CdMgLa2 [P4/mmm, no. 123] was studied in PBEsol, where its formation energy equals -0.20 eV per atom.